compound & space group & system & functional & surface energy [J/m2] \\
\hline
Fr5AuBr4 & I4/mmm & (100) facet, film thickness 5.2 Å & HSE06 hybrid DFT & 0.1 \\